crystal, symmetry, functional, remark, result, observed
Fe4CSi3, R3, MACE-MPA-0 (machine-learned potential), -, shear modulus (VRH average) 80.69 GPa; E_Hill 208.2 GPa; elastic tensor component C11 277.2 GPa; elastic tensor component C12 100.9 GPa; elastic tensor component C13 96.88 GPa; elastic tensor component C33 352.2 GPa, -
In6GaAlN8, Pm, GFN1-xTB (tight binding), -, shear modulus (VRH average) 31.12 GPa; E_Hill 82.76 GPa, -
Ga4TeSe2S, P3m1, PET-OMat-S+D3(BJ) (machine-learned potential), -, shear modulus (VRH average) 17.08 GPa; E_Hill 42.99 GPa; elastic tensor component C11 83.19 GPa; elastic tensor component C12 23.03 GPa; elastic tensor component C13 10.59 GPa; elastic tensor component C33 37.24 GPa, -
willemite-II Si3N4, -, r2SCAN, -, shear modulus (VRH average) 164.7 GPa; E_Hill 411.7 GPa; elastic tensor component C11 406.9 GPa; elastic tensor component C12 208.0 GPa; elastic tensor component C44 230.9 GPa, "Si3N4 (phase not stated): shear modulus 120 GPa (cutting-tool ceramic); Si3N4 (β, P63/m): Young's modulus 310 GPa (ceramic, isotropic polycrystal)"
CuCdS2, P3m1, PET-OMat-S (machine-learned potential), -, shear modulus (VRH average) 14.33 GPa; E_Hill 39.92 GPa; elastic tensor component C11 78.29 GPa; elastic tensor component C12 52.46 GPa; elastic tensor component C13 46.32 GPa; elastic tensor component C33 115.9 GPa, -
NbTaK2O6, Fm-3m, PBEsol, -, shear modulus (VRH average) 123.8 GPa; E_Hill 307.1 GPa; structural energy difference relative to the Amm2 form 0.71 meV atom⁻¹; Hill-averaged Poisson ratio 0.240; longitudinal wave velocity of the polycrystalline aggregate 7.857 km s⁻¹, -
Ca3SiSe, Imma, r2SCAN, -, shear modulus (VRH average) 13.77 GPa; E_Hill 36.56 GPa; Hill-averaged Poisson ratio 0.328; longitudinal wave velocity of the polycrystalline aggregate 4.690 km s⁻¹; transverse wave speed c_T in a polycrystalline solid 2.375 km s⁻¹, -
TaKS3, R3m, PET-OMAD-S (machine-learned potential), doubtful, shear modulus (VRH average) 45.76 GPa; E_Hill 116.7 GPa; elastic tensor component C11 143.8 GPa; elastic tensor component C12 50.56 GPa; elastic tensor component C13 64.85 GPa; elastic tensor component C33 129.8 GPa, -